Calculated properties

Within PET-OMat-S (machine-learned potential), Ge5Si3 (P3m1) (+1% biaxial strain in the (0001) plane) is found to have a strain energy per atom of 2.370 meV per atom and a mean in-plane stress (negative in compression) of 1.659 GPa.
Within PET-OMat-S (machine-learned potential), WMoN2 (Imm2) (+1.2% biaxial strain in the (001) plane) is found to have a strain energy per atom of 5.864 meV per atom and a mean in-plane stress (negative in compression) of 7.544 GPa.
SnNaP (P6_3mc, #186) (+1% equibiaxial strain in (10-10)) was studied in DFT (PBE), where its strain energy per atom equals 1.034 meV per atom and its mean in-plane stress (negative in compression) equals 0.620 GPa.
VNbO5 (Pmn2_1, #31) (under uniaxial strain of -3% in the [010] direction) was studied in r2SCAN meta-GGA (remark: doubtful), where its strain energy per atom equals 6.127 meV per atom.
Within MACE-MPA-0 (machine-learned potential), Zr3ScSi4 (Imm2, #44) (+1% equibiaxial strain in (001)) is found to have a strain energy per atom of 3.577 meV per atom and a mean in-plane stress (negative in compression) of 3.159 GPa.
Within DFT-LDA, ordered Si0.5Ge0.5 (R-3m, #166) (-0.5% equibiaxial strain in (11-20)) is found to have a strain energy per atom of 0.640 meV per atom and a mean in-plane stress (negative in compression) of -1.000 GPa.
Within DFT (PBE), a sheet of ZrS2 (+3% biaxial strain in its plane) is found to have a strain energy per atom of 21.65 meV per atom and a mean in-plane 2D stress (positive = tensile) of 3.158 N/m.
AlGa2Sb3 (Imm2, #44) (under uniaxial strain of +2% in the [100] direction) was studied in DFT (PBE), where its strain energy per atom equals 2.607 meV per atom and its uniaxial stress (tension positive) equals 1.384 GPa.
SnTiS2Se2 (P3m1) (+1% biaxial strain in the (0001) plane, other dimensions held) was studied in rVV10, where its strain energy per atom equals 2.076 meV per atom and its mean in-plane stress (negative in compression) equals 1.386 GPa.
Within r2SCAN meta-GGA, an isolated sheet of CoNbTe2 (+1% in-plane biaxial strain) is found to have a strain energy per atom of 2.245 meV per atom and a mean in-plane 2D stress (positive = tensile) of 1.164 N/m.
alpha-cristobalite SiO2 (+2% strain along [110], no Poisson relaxation) was studied in Vashishta (force field), where its strain energy per atom equals 0.960 meV per atom and its uniaxial stress (tension positive) equals 1.122 GPa.
Within PET-OMAD-S+D3(BJ) (machine-learned potential), ordered WS1.75Te0.25 (P3m1, #156) (+3% strain along [11-20], no Poisson relaxation) is found to have a strain energy per atom of 11.06 meV per atom and a uniaxial stress (tension positive) of 6.791 GPa.
Se (P3_121, #152) (under uniaxial strain of -1% in the [0001] direction) was studied in PBE+D3(BJ), where its strain energy per atom equals 0.491 meV per atom and its uniaxial stress (tension positive) equals -0.670 GPa.
Ba2Si (Fm-3m, #225) (-0.75% equibiaxial strain in (001)) was studied in DFT (PBEsol), where its strain energy per atom equals 0.870 meV per atom and its mean in-plane stress (negative in compression) equals -0.409 GPa.
Within PET-OMat-S (machine-learned potential), BiMn (P6_3/mmc, #194) (-2.25% biaxial (11-20) strain at constant perpendicular cell length) is found to have a strain energy per atom of 12.04 meV per atom and a mean in-plane stress (negative in compression) of -3.758 GPa.
Within DFT-LDA, TlCu2Se2O10 (C2/m, #12) (-3% equibiaxial strain in (001)) is found to have a strain energy per atom of 3.795 meV per atom and a mean in-plane stress (negative in compression) of -1.613 GPa.
Within DFT-LDA, CuAlCl2Br2 (Cm) (+1% uniaxial strain along [010]) is found to have a strain energy per atom of 0.554 meV per atom and a uniaxial stress (tension positive) of 0.807 GPa.
VTaO5 (Pmn2_1, #31) (+1.5% equibiaxial strain in (100)) was studied in DFT (PBE), where its strain energy per atom equals 3.828 meV per atom and its mean in-plane stress (negative in compression) equals 2.901 GPa.
Within SevenNet-l3i5 (machine-learned potential), RuMnAs (P-62m, #189) (+1.5% equibiaxial strain in (0001)) is found to have a strain energy per atom of 3.857 meV per atom and a mean in-plane stress (negative in compression) of 2.770 GPa.
MgCaF4 (P4/mmm, #123) (-2% equibiaxial strain in (100)) was studied in PET-OMat-S (machine-learned potential), where its strain energy per atom equals 4.718 meV per atom and its mean in-plane stress (negative in compression) equals -3.202 GPa.
Within PET-OMAD-S (machine-learned potential), LiNaSb2Se4 (Pmm2, #25) (under uniaxial strain of +2% in the [001] direction) is found to have a strain energy per atom of 1.101 meV per atom and a uniaxial stress (tension positive) of 0.628 GPa.
Zn2MgS2Se (P3m1, #156) (+1.5% equibiaxial strain in (0001)) was studied in LAK, where its strain energy per atom equals 3.952 meV per atom and its mean in-plane stress (negative in compression) equals 1.941 GPa.
Within DFT (PBE), Sc4Y3N7 (Cm, #8) (-3% equibiaxial strain in (001)) is found to have a strain energy per atom of 31.77 meV per atom and a mean in-plane stress (negative in compression) of -13.45 GPa.
ordered SnS0.2Se0.8 (R-3m, #166) (+1% biaxial (0001) strain at constant perpendicular cell length) was studied in DFT (PBEsol), where its strain energy per atom equals 1.916 meV per atom and its mean in-plane stress (negative in compression) equals 1.214 GPa.
Bi4MnHfCa2 (P-4m2, #115) (+1.5% biaxial (001) strain at constant perpendicular cell length) was studied in SevenNet-0 (machine-learned potential), where its strain energy per atom equals 4.165 meV per atom and its mean in-plane stress (negative in compression) equals 1.493 GPa.
Within CHGNet 0.3.0 (machine-learned potential), GaAl3N4 (P-43m) (+3.6% shear strain between [001] and [110]) is found to have a strain energy per atom of 4.712 meV per atom and a shear stress τ of 3.776 GPa.
beta-AlGaO3 (+2.25% [001]/[010] shear strain) was studied in PET-OMAD-S+D3(BJ) (machine-learned potential), where its strain energy per atom equals 0.940 meV per atom and its shear stress τ equals 1.377 GPa.
Within vdW-DF-cx, WO3 (Cmcm, #63) (+1.6% equibiaxial strain in (010)) is found to have a strain energy per atom of 7.353 meV per atom and a mean in-plane stress (negative in compression) of 5.199 GPa.
Nb5C2N3 (R-3m, #166) (+0.5% equibiaxial strain in (10-10)) was studied in PET-MAD-S 1.6 (machine-learned potential), where its strain energy per atom equals 0.684 meV per atom and its mean in-plane stress (negative in compression) equals 1.819 GPa.
Co2Au3In3 (P3m1) (+3% uniaxial strain along [0001]) was studied in DFT-LDA (remark: doubtful), where its strain energy per atom equals 0.857 meV per atom.
MnPb2S3 (C2/m, #12) (+1.6% biaxial (100) strain at constant perpendicular cell length) was studied in MACE-MPA-0 (machine-learned potential), where its strain energy per atom equals 4.726 meV per atom and its mean in-plane stress (negative in compression) equals 1.938 GPa.
Nb2CN (R-3m) (-2.25% biaxial strain in the (0001) plane) was studied in DFT (PBEsol) (remark: doubtful), where its strain energy per atom equals 18.61 meV per atom.